Simulation summary

| crystal | space group | case | functional | remark | formation energy [eV] |
|---|---|---|---|---|---|
| AlGa3In2N6 | R3, no. 146 | neutral Ga on the In site (site 1 of 2), 24-atom cell, from the pure elements | GGA-PBEsol | - | -1.38 |
| Ga4ScV2 | I4/mmm, no. 139 | neutral Ga on the Sc site, 28-atom cell, from the pure elements | r²SCAN | - | 3.23 |
| Bi2KMg2Na | P4mm, no. 99 | neutral Mg on the Na site, 24-atom cell, from the pure elements | TPSS | doubtful: it includes the strain energy of another functional's geometry | 1.24 |
| AgAuS4 | P2/c, no. 13 | neutral Ag on the Au site, 24-atom cell, from the pure elements | MACE-MPA-0 (machine-learned potential) | doubtful: it relaxed to a cell whose proportions differ from the given one's by over 8% | 0.26 |
| PtS8Sn2Ti | P2/m, no. 10 | neutral native Pt interstitial, 24-atom cell, from the pure elements | r2SCAN+D3(BJ) | - | 0.65 |
| Ga5AlN5As | Cm | neutral N vacancy (site 2 of 5), 36-atom cell, from the pure elements | HSE | doubtful: it includes the strain energy of another functional's geometry | 3.51 |
| Cd5HgTe6 | R3, no. 146 | neutral Cd-site vacancy (site 1 of 3), 24-atom cell, from the pure elements | GGA-PBEsol | doubtful | 2.46 |
| Ag7Cu2 | C2/m, no. 12 | neutral Ag-site vacancy (site 2 of 4), 36-atom cell, Cu-rich | r²SCAN | - | 0.93 |
| AlCuPdRh | F-43m, no. 216 | neutral Rh-site vacancy, 32-atom cell, from the pure elements | r2SCAN+SOC | - | 1.55 |
| FeMn2S4 | Cm, no. 8 | neutral S-site vacancy (site 2 of 3), 28-atom cell, from the pure elements | r²SCAN | doubtful: it includes the strain energy of another functional's geometry | 2.90 |
| Nb3Pt2Ti4 | P-3m1, no. 164 | neutral Nb-site vacancy (14-fold site), 36-atom cell, from the pure elements | HSE | doubtful: it includes the strain energy of another functional's geometry | 2.31 |
| Pt6SnTi | P4/mmm, no. 123 | neutral Ti on the Sn site, 32-atom cell, from the pure elements | r²SCAN | - | -1.89 |
| CdO8Sn2Zn3 | R-3m, no. 166 | neutral Zn-site vacancy, 28-atom cell, from the pure elements | GGA-PBEsol | - | 5.72 |
| Al6As2P3Sb | Cm, no. 8 | neutral As on the P site (site 1 of 3), 36-atom cell, from the pure elements | r2SCAN+D3(BJ)-ATM | - | 0.17 |
| Hf3Ru4Fe | P4/mmm | neutral Ru-on-Hf antisite (8-fold site), 32-atom cell, from the pure elements | PET-OMat-S (machine-learned potential) | - | 3.05 |
| AlCuGe | F-43m, no. 216 | neutral Cu on the Ge site, 24-atom cell, from the pure elements | rSCAN | doubtful: it includes the strain energy of another functional's geometry | 0.11 |